DFT results

r2SCAN+rVV10 gives monoclinic La6SbP2Te3 in C2/m, #12 a Te-5p N(E_F) per eV per Te atom of 0.063.

r2SCAN meta-GGA predicts that Dy5Ga3 in I4/mcm has a resistivity–mean free path product along the worst axis of 51.6 ×10⁻¹⁶ Ω m² and a charge-current spin polarization P_j of -13 %.

r2SCAN+U+rVV10 gives triclinic Li4TlMn3Cl12 in P1, #1 an average Bader volume of Li of 3.6 Å^3, an average Bader volume of Tl of 33.0 Å^3, an average Bader volume of Mn of 10.7 Å^3 and an average Bader volume of Cl of 29.9 Å^3.

GW (G₀W₀@r2SCAN) predicts that trigonal CsScMo2O8 (cesium scandium double molybdate) in P-3m1, #164 has a theoretical lowest direct bandgap of 6.42 eV, a Z(VBM) of 0.75, a quasi-particle pole strength at the conduction band bottom of 0.79, a theoretical band gap including spin-orbit coupling of 6.40 eV and a theoretical smallest same-k valence-to-conduction gap with SOC of 6.41 eV.

r2SCAN+rVV10 gives RbKAgBr3 in P21/m a shortest Ag–Br bond length of 2.66 angstrom, a shortest K–Br bond length of 3.18 angstrom and a shortest Rb–Br bond length of 3.34 angstrom.

r2SCAN+rVV10 predicts that rhombohedral K3Ag3As2 in R-3m, #166 has a stiffness matrix element C11 of 50.7 GPa, a stiffness matrix element C12 of 15.7 GPa, a stiffness matrix element C13 of 19.1 GPa, a stiffness matrix element C33 of 53.7 GPa, a stiffness matrix element C44 of 14.2 GPa and a stiffness matrix element C14 of -9.3 GPa.

r2SCAN meta-GGA gives SrUO2N in I4/mcm a m_e* of 2.10 mₑ.

r2SCAN+rVV10 gives C20H6F8N6O6 in P-1 a shear modulus of elasticity of 6.2 GPa, a Young's modulus (Y) of 16.3 GPa, a lateral contraction ratio ν of 0.30, a theoretical density of 1.98 g/cm3, a bulk modulus (K) of 12.5 GPa and a universal anisotropy index A^U of 2.4.